| compound | symmetry | system | functional | remark | result |
|---|---|---|---|---|---|
| Bi2MnGeS6 | R3 | - | AM05 | not the ground state; doubtful: the moment doesn't fit the electron count, so bands are partly filled on this k-mesh | calculated gap between the highest occupied and lowest unoccupied levels 0.000 eV |
| Al5InAs3Sb3 | P3m1 | Pb-for-In substitution, site fraction 1/4 | HSE06 hybrid DFT | - | calculated gap between the highest occupied and lowest unoccupied levels 0.000 eV |
| In7AsSb6 | I-4m2 | - | HSE06 hybrid DFT | - | calculated gap between the highest occupied and lowest unoccupied levels 0.198 eV |
| Fe3Al2Si3 (iron aluminum silicide) | P-1 | Se-for-Si substitution (11-fold site), site fraction 1/12 | PBEsol+U | - | calculated gap between the highest occupied and lowest unoccupied levels 0.000 eV |
| m-lanthanum niobate | - | Ru-for-Nb substitution, site fraction 1/4 | HSE06 hybrid DFT | - | calculated gap between the highest occupied and lowest unoccupied levels 1.854 eV; total spin magnetic moment of the cell 1 μB; maximum spin magnetic moment on a single atom 0.555 μB |
| In5GaP4Sb2 | C222 | neutral Sb-on-P antisite, 24-atom cell | DFT-LDA | - | calculated gap between the highest occupied and lowest unoccupied levels 0.032 eV |
| Zn2Cd3Se4Te | Cm | neutral Cd monovacancy (site 3 of 3), calculated in a cell of 30 atoms | r2SCAN meta-GGA | - | calculated gap between the highest occupied and lowest unoccupied levels 0.000 eV |
| antifluorite magnesium germanide | Fm-3m | Sn-for-Mg substitution, site fraction 1/32 | HSE06 hybrid DFT | - | calculated gap between the highest occupied and lowest unoccupied levels 0.084 eV |